Calculated properties

Co2NiCuAl4 (Amm2) was studied in HSE06, where its mean density of states in a window of roughly ±0.4 eV centred on E_F equals 0.249 states/eV per atom.
A Zn dopant on an Al site (Zn_Al) in AlNi₂O₄ (I4₁/amd) (1 out of 4) was studied in LDA, where its mean density of states in a window of roughly ±0.4 eV centred on E_F equals 0.542 states/eV per atom, its spin polarisation near the Fermi level equals 75.75 %, its net spin magnetic moment per cell equals 10.99 Bohr magnetons and its largest local magnetic moment (spin contribution) equals 1.037 Bohr magnetons.
A neutral Ge vacancy (V_Ge) in lithium zinc germanate (Pmn2₁) (calculated in a cell of 32 atoms) was studied in PBEsol, where its net spin magnetic moment per cell equals 4 Bohr magnetons and its largest local magnetic moment (spin contribution) equals 0.708 Bohr magnetons.
The (010) surface of Cd4S3Te (Cm) (10.6 Å film) was studied in BLYP, where its E_vac − E_VBM equals 5.41 eV.
Within PBEsol, Ta5WRu4 (P4/mmm) is found to have a mean density of states in a window of roughly ±0.2 eV centred on E_F of 1.006 states/eV per atom.
Within HSE06, a Sn dopant on a Ta site (Sn_Ta) (site 1 of 2) in MoSi₁₀Ta₂W₂ (Fmm2) (1 out of 6) is found to have a mean density of states in a window of roughly ±0.4 eV centred on E_F of 0.138 states/eV per atom.
A Se dopant on an As site (Se_As) (next to 2 Al and 2 B) in AlAs₂B (P4̄m2) (1 out of 16) was studied in r2SCAN+D3(BJ)-ATM+SOC (remark: doubtful), where its energy of substitution equals 0.71 eV.
A neutral W vacancy (V_W) (next to 4 Mo and 4 W) in Mo₂NbW₃ (P4/mmm) (calculated in a cell of 24 atoms) was studied in r2SCAN+D3(BJ)+SOC, where its mean density of states in a window of roughly ±0.4 eV centred on E_F equals 0.594 states/eV per atom.